DFT results

CH2CH(CH)O/Ir(211) adsorption system / rev-vdW-DF2 / smallest bond length between C of the adsorbate and Ir of the surface 2.05 angstrom / smallest bond length between O of the adsorbate and Ir of the surface 2.08 angstrom / largest C-H bond length inside the adsorbate 1.11 angstrom / maximum C–C bond distance in the adsorbate 1.52 angstrom / internal C-O bond length of the adsorbate 1.45 angstrom